| crystal | space group | system | method | remark | result |
|---|---|---|---|---|---|
| cubic Si | Fd-3m | tensile loading in the [100] direction, uniaxial stress state | r²SCAN | - | bond length d of the most stretched Si–Si pair at a tensile strain of 27.5% 2.525 Å; bond length d of the most stretched Si–Si pair at a tensile strain of 30% 2.535 Å; bond length d of the most stretched Si–Si pair at a tensile strain of 32.5% 2.534 Å |
| cubic Co1 Si2 | Fm-3m | fluorite-type structure, in uniaxial strain normal to (100), lateral lattice held | r²SCAN | run without spin, though a magnetic state lies lower at the highest stress; past the first instability in r2SCAN | bond length d of the most stretched Si–Si pair at a tensile strain of 45% 3.852 Å; bond length d of the most stretched Si–Si pair at a tensile strain of 48% 3.931 Å; bond length d of the most stretched Si–Si pair at a tensile strain of 51% 4.011 Å; bond length d of the most stretched Si–Si pair at a tensile strain of 54% 4.091 Å; bond length d of the most stretched Si–Si pair at a tensile strain of 57% 4.171 Å; bond length d of the most stretched Si–Si pair at a tensile strain of 60% 4.250 Å |